First-principles data

PbHg2F6 (I4/mmm) was studied in r²SCAN, where its lowest optical vibration equals 32 cm⁻¹ and its width of negative permittivity between 30 and 330 cm⁻¹ equals 161 cm⁻¹.
KPd3As4 (P6/mmm) was studied in r²SCAN, where its lowest optical vibration equals -49 cm⁻¹ and its highest vibration at Γ, without the longitudinal shift equals 306 cm⁻¹.
K3BC2N2 (I4/mmm) was studied in r2SCAN+rVV10, where its lowest optical vibration equals -76 cm⁻¹ and its highest vibration at Γ, with the longitudinal shift equals 1986 cm⁻¹.
Within r2SCAN+rVV10, BaLaAgBr6 (P-6) is found to have a lowest optical vibration of 16 cm⁻¹, a highest vibration at Γ, with the longitudinal shift of 172 cm⁻¹ and a frequency of Ag in step with its own copies of 74 cm⁻¹.